{"compound": "InNi₄La₂Si₃", "space_group": "P4̄m2, no. 115", "system": "under uniaxial strain of -1.5% in the [100] direction", "method": "CHGNet 0.3.0 (machine-learned potential)", "atomic volume [Å^3/atom]": 17.2}
{"compound": "C₈H₁₀P₂", "space_group": "P2₁/c, no. 14", "method": "rVV10", "remark": "doubtful", "electron band mass [m_0]": 1.62}